Calculated properties

unsupported 5-cation-layer (111) slab cleaved from ferroelectric o-ZrO2 (Pca21), polarization along c, H2O adsorbed on both sides, 5 per side per 46 Å² surface cell by r²SCAN+rVV10 (remark: not checked against measurements; some molecules are loosely bound and turn easily; sensitive to the arrangement of H; the k-mesh can miss a band edge) → electron affinity of the P+ face measured from the bulk EC 1.04 eV, bulk-referenced electron affinity (negative polarization face) 3.11 eV